When Cr at the (20-21)[1-210] symmetric tilt grain boundary in hcp Ru (one solute atom per 0.72 nm²) is calculated with RPBE (remark: the same calculation in r2SCAN missed its lab check), the segregation energy from a substitutional site in bulk Ru (negative if bound) (most stable site) is 0.01 eV.